Simulation summary

| Compound | Symmetry | Theory | Result |
|---|---|---|---|
| AlLa3O | Pm-3m | r²SCAN+rVV10 | electron occupation of the 5d subshell per lanthanum atom 2.0; occupied La 5d band centre relative to EF -1.80 eV; electron occupation of the 4f subshell per lanthanum atom 0.2; occupied La 4f band centre relative to EF -2.31 eV; electron occupation of the 3p subshell per aluminum atom 2.1; occupied Al 3p band centre relative to EF -1.39 eV |
| Ca2La3Ge3 | P63/mcm | r2SCAN meta-GGA | electron occupation of the 4p subshell per germanium atom 3.4; occupied Ge 4p band centre relative to EF -1.46 eV |
| Ra2N2H | C2/c | r2SCAN meta-GGA | electron occupation of the 2p subshell per nitrogen atom 3.7; occupied N 2p band centre relative to EF -4.55 eV; electron occupation of the 1s subshell per hydrogen atom 1.6; occupied H 1s band centre relative to EF -3.43 eV |
| TaZrC2 | R-3m | r2SCAN meta-GGA | electron occupation of the 4d subshell per zirconium atom 2.8; electron occupation of the 5d subshell per tantalum atom 3.6; electron occupation of the 2p subshell per carbon atom 3.4; occupied C 2p band centre relative to EF -3.98 eV |
| Y3ZnAl3Si2 | P-62m | r2SCAN meta-GGA | electron occupation of the 3p subshell per silicon atom 3.0; occupied Si 3p band centre relative to EF -2.97 eV |
| sodium zinc orthosilicate (Na2ZnSiO4) | Pna2_1 | r2SCAN meta-GGA | electron occupation of the 3d subshell per zinc atom 9.9; mean energy of the filled zinc 3d states measured from the valence band edge -3.88 eV; electron occupation of the 3p subshell per silicon atom 0.9; mean energy of the filled silicon 3p states measured from the valence band edge -3.70 eV; electron occupation of the 2p subshell per oxygen atom 5.3; mean energy of the filled oxygen 2p states measured from the valence band edge -2.23 eV |
| Zr5Ta | Cm | r2SCAN meta-GGA | electron occupation of the 4d subshell per zirconium atom 3.1; occupied Zr 4d band centre relative to EF -1.37 eV; electron occupation of the 5d subshell per tantalum atom 4.0; occupied Ta 5d band centre relative to EF -1.39 eV |
| La2PdPt4Al3 | P-4m2 | r2SCAN meta-GGA | electron occupation of the 5d subshell per lanthanum atom 2.1; occupied La 5d band centre relative to EF -2.91 eV; electron occupation of the 4f subshell per lanthanum atom 0.2; occupied La 4f band centre relative to EF -2.29 eV; electron occupation of the 4d subshell per palladium atom 9.3; occupied Pd 4d band centre relative to EF -2.90 eV |
| MnCoB2O5 | P-1 | r²SCAN+U | electron occupation of the 3d subshell per cobalt atom 7.2; mean energy of the filled cobalt 3d states measured from the valence band edge -2.86 eV; electron occupation of the 3d subshell per manganese atom 5.2; mean energy of the filled manganese 3d states measured from the valence band edge -2.09 eV; electron occupation of the 2p subshell per boron atom 1.1; mean energy of the filled boron 2p states measured from the valence band edge -6.04 eV |
| SnFe4Nb | F-43m | r2SCAN meta-GGA | electron occupation of the 4d subshell per niobium atom 4.4; occupied Nb 4d band centre relative to EF -2.53 eV; electron occupation of the 3d subshell per iron atom 6.8; occupied Fe 3d band centre relative to EF -2.53 eV; electron occupation of the 5s subshell per tin atom 1.3; occupied Sn 5s band centre relative to EF -8.63 eV |
| In2Pd3Mg | P-3m1 | r2SCAN meta-GGA | electron occupation of the 4d subshell per palladium atom 9.5; occupied Pd 4d band centre relative to EF -3.25 eV; electron occupation of the 5s subshell per indium atom 1.1; occupied In 5s band centre relative to EF -6.54 eV; electron occupation of the 5p subshell per indium atom 2.3; occupied In 5p band centre relative to EF -3.50 eV |
| KSnCO7P | P2_1 | r2SCAN meta-GGA | electron occupation of the 2p subshell per carbon atom 1.4; mean energy of the filled carbon 2p states measured from the valence band edge -5.17 eV; electron occupation of the 3p subshell per phosphorus atom 1.1; mean energy of the filled phosphorus 3p states measured from the valence band edge -5.66 eV; electron occupation of the 2p subshell per oxygen atom 4.9; mean energy of the filled oxygen 2p states measured from the valence band edge -3.05 eV |
| RbSbBr6 | C2/c | r²SCAN+rVV10 | electron occupation of the 4p subshell per rubidium atom 6.0; mean energy of the filled rubidium 4p states measured from the valence band edge -9.30 eV; electron occupation of the 5s subshell per antimony atom 1.4; mean energy of the filled antimony 5s states measured from the valence band edge -9.79 eV; electron occupation of the 5p subshell per antimony atom 2.4; electron occupation of the 4p subshell per bromine atom 5.3 |
| Au2LaSb | Pmmn | r2SCAN meta-GGA | electron occupation of the 5d subshell per lanthanum atom 2.2; occupied La 5d band centre relative to EF -2.87 eV; electron occupation of the 4f subshell per lanthanum atom 0.2; occupied La 4f band centre relative to EF -2.27 eV; electron occupation of the 5d subshell per gold atom 9.6; occupied Au 5d band centre relative to EF -4.78 eV |
| Ti4InGe7 | I-4m2 | r2SCAN meta-GGA | electron occupation of the 3d subshell per titanium atom 3.0; occupied Ti 3d band centre relative to EF -1.94 eV; electron occupation of the 5s subshell per indium atom 1.0; occupied In 5s band centre relative to EF -6.45 eV; electron occupation of the 5p subshell per indium atom 2.1; occupied In 5p band centre relative to EF -4.87 eV |
| VCa3I8 | R-3m | r²SCAN+U+rVV10 | electron occupation of the 3d subshell per vanadium atom 3.7; mean energy of the filled vanadium 3d states measured from the valence band edge -0.58 eV; electron occupation of the 5p subshell per iodine atom 5.6; mean energy of the filled iodine 5p states measured from the valence band edge -1.86 eV |
| Sn2YCa | Pmc2_1 | r2SCAN meta-GGA | electron occupation of the 4d subshell per yttrium atom 2.1; occupied Y 4d band centre relative to EF -1.74 eV; electron occupation of the 5s subshell per tin atom 1.5; occupied Sn 5s band centre relative to EF -7.54 eV; electron occupation of the 5p subshell per tin atom 3.2; occupied Sn 5p band centre relative to EF -2.32 eV |
| AlInSrF6 | P312 | r2SCAN meta-GGA | electron occupation of the 5s subshell per indium atom 1.9; mean energy of the filled indium 5s states measured from the valence band edge -0.88 eV; electron occupation of the 5p subshell per indium atom 0.3; mean energy of the filled indium 5p states measured from the valence band edge -3.96 eV; electron occupation of the 3p subshell per aluminum atom 0.5; mean energy of the filled aluminum 3p states measured from the valence band edge -4.88 eV |
| Zr | R-3m | r2SCAN meta-GGA | electron occupation of the 4d subshell per zirconium atom 3.1; occupied Zr 4d band centre relative to EF -1.45 eV |
| FeMn2Ti3 | P4/mmm | r2SCAN meta-GGA | electron occupation of the 3d subshell per titanium atom 3.0; occupied Ti 3d band centre relative to EF -1.84 eV; electron occupation of the 3d subshell per manganese atom 5.9; occupied Mn 3d band centre relative to EF -1.90 eV; electron occupation of the 3d subshell per iron atom 6.9; occupied Fe 3d band centre relative to EF -1.91 eV |
| CuTlF5 | C2/c | r²SCAN+U | electron occupation of the 6s subshell per thallium atom 0.7; mean energy of the filled thallium 6s states measured from the valence band edge -5.47 eV; electron occupation of the 6p subshell per thallium atom 0.5; mean energy of the filled thallium 6p states measured from the valence band edge -3.51 eV; electron occupation of the 3d subshell per copper atom 9.1; mean energy of the filled copper 3d states measured from the valence band edge -2.85 eV |
| C5H8O5 | C2 | r²SCAN+rVV10 | electron occupation of the 2p subshell per carbon atom 2.4; mean energy of the filled carbon 2p states measured from the valence band edge -5.09 eV; electron occupation of the 1s subshell per hydrogen atom 0.6; mean energy of the filled hydrogen 1s states measured from the valence band edge -5.23 eV; electron occupation of the 2p subshell per oxygen atom 4.6; mean energy of the filled oxygen 2p states measured from the valence band edge -3.60 eV |
| sillenite FeBi25O40 | P23 | r²SCAN+U | electron occupation of the 2p subshell per oxygen atom 5.0; mean energy of the filled oxygen 2p states measured from the valence band edge -2.50 eV |
| GaZn8Cu2 | C2/m | r2SCAN meta-GGA | electron occupation of the 4p subshell per gallium atom 3.5; occupied Ga 4p band centre relative to EF -3.75 eV |